First-principles data

Calculations on the point defect As_S (site 2 of 3) in Pb3Sn2S5 (C2/m) (sublattice concentration 1/15) with DFT-PBE yield a lattice parameter along the a axis of 13.94 angstrom, a b of 4.200 angstrom, a unit cell dimension c of 10.29 angstrom, a doped-site bond distance d_avg, averaged over the 6 nearest neighbours of 2.942 angstrom and a relative change in mean atomic volume of -0.680 %.

With rigid-ion Morse (force field), we obtain for the (111) surface of alpha-lithium oxide (film 10.6 angstroms in thickness) a surface formation energy of 0.65 J/m2.

With DFT-PBE, we obtain for the (11-20) surface of In2GaAs3 (P3m1) (film 4.3 angstroms in thickness) a theoretical bandgap of 1.52 eV.

Calculations on BiSb3Te6 (P1) with r2SCAN+D3(BJ) yield a lattice parameter along the a axis of 4.305 angstrom, a b of 7.468 angstrom and a unit cell dimension c of 10.67 angstrom.

Calculations on a sheet of orthorhombic antimony selenide (2 monolayers) with PBEsol+D3 yield a conduction-band effective mass of 0.19 m₀.

With DFT-r2SCAN, we obtain for the neutral point defect Ti_Hf (site 1 of 2) in Hf3ZrTi2N6 (P-1) (24-site supercell) an average outward displacement of the defect's nearest neighbors of -0.024 angstrom and a largest displacement magnitude among host-lattice atoms of 0.052 angstrom.

Calculations on NbMoN2 (Pmm2) with DFT-PBE yield a N(E) within ~0.4 eV of E_F of 0.386 states/eV per atom.

Calculations on PdPtTe2 (C2/m) with DFT-PBE yield a volume of 23.7 Å³/atom.